Simulation summary

[HISS] interstitial H near the orthorhombic HfO₂(100)/amorphous SiO₂ interface, site in a-SiO₂ at 1.9 Å from interface no. 1, bound to 1 O in the +1 state and to 1 Si in the -1 state (remark: one site in one model; its depth differs with its charge; the same calculation in HSE06 missed its lab check): position of the +1/-1 level above the valence-band top of orthorhombic HfO₂ = 4.82 eV
[r²SCAN] interface-adjacent O vacancy for o-HfO₂(100) on a-Al₂O₃, 2.1 Å from interface 2 on the orthorhombic HfO₂ side, site coordinated by 3 Hf (remark: one site in one model; a metastable level in HSE06; the same calculation in HSE06 missed its lab check): position of the 0/-1 level above the valence-band top of orthorhombic HfO₂ = 4.52 eV, position of the -1/-2 level above the valence-band top of orthorhombic HfO₂ = 4.34 eV